- Ba2Pt3PdZn4 (P-4m2), neutral Zn-site vacancy (site 1 of 3), 30-atom cell: DFT (PBEsol) density of states within about 0.4 eV of the Fermi level 0.299 states/eV per atom